Simulation summary

r²SCAN gives huntite-type YGa3(BO3)4 (R32) a Kurtz–Perry effective second-harmonic generation coefficient dKP of 1.42 pm/V, a largest second-harmonic generation d coefficient for all-parallel polarisations of 2.05 pm/V and a Miller δ of 0.113 pm/V. r²SCAN predicts that WO3 (P212121) has a Kurtz–Perry effective second-harmonic generation coefficient dKP of 0.25 pm/V, a largest second-harmonic generation d coefficient for all-parallel polarisations of 0.34 pm/V and a Miller δ of 0.003 pm/V. r²SCAN predicts that HgAsP (P3m1) has a Kurtz–Perry effective second-harmonic generation coefficient dKP of 43.8 pm/V, a largest second-harmonic generation d coefficient for all-parallel polarisations of 68.1 pm/V and a Miller δ of 0.022 pm/V. r²SCAN predicts that Ag2HgGeS4 (#7) has a Kurtz–Perry effective second-harmonic generation coefficient dKP of 40.7 pm/V, a largest second-harmonic generation d coefficient for all-parallel polarisations of 71.3 pm/V and a Miller δ of 0.160 pm/V.